First-principles data

PBEsol run on Al5 Ni2 Zr1 in I4/mmm finished: formation energy = -0.62 eV per atom